Au<sub>8</sub>In<sub>2</sub>SnPbSb<sub>4</sub> in Cmmm was studied in GGA-PBEsol, where its heat of formation equals -0.08 eV atom⁻¹. Sc<sub>2</sub>SiO<sub>5</sub> in Pnma was studied in HSE, where its strong optical absorption onset E<sub>onset</sub> at 10 μm⁻¹ equals 6.593 eV, its power reflection coefficient at 589 nm equals 7.937 %, its refractive index n (λ = 589 nm) equals 1.784, its optical extinction coefficient at a wavelength of 589 nm equals 0.000, its refractive index n (λ = 193 nm) equals 2.307 and its optical extinction coefficient at a wavelength of 193 nm equals 0.036. As measured, Sc2SiO5 (monoclinic C2/c) has a refractive index of 1.82 (single crystal, least principal value). Y<sub>2</sub>ZnIn in Fm-3m was studied in PET-MAD-S 1.6 (machine-learned potential), where its volume per atom equals 24.6 Å3/atom. NbRe<sub>3</sub>Se<sub>6</sub>Te<sub>2</sub> in P3m1 was studied in rev-vdW-DF2, where its heat of formation equals -0.21 eV atom⁻¹. CoMn<sub>7</sub> in Fm-3m was studied in r²SCAN (remark: not the ground state; doubtful), where its volume per atom equals 10.4 Å3/atom. InAlSe<sub>2</sub> in R-3m was studied in HSE (remark: doubtful: it includes the strain energy of another functional's geometry), where its heat of formation equals -0.68 eV atom⁻¹. Mg<sub>2</sub>ZrSnO<sub>6</sub> in R3 was studied in r²SCAN, where its G<sub>H</sub> equals 95.59 GPa, its VRH Young's modulus equals 241.9 GPa, its elastic stiffness c11 equals 310.5 GPa, its elastic stiffness c12 equals 125.8 GPa and its elastic stiffness c13 equals 102.9 GPa. Within HSE, NbRh<sub>3</sub>B in Pm-3m is found to have an electronic DOS in a window of about ±0.2 eV centered on the Fermi energy of 0.877 states/eV per atom.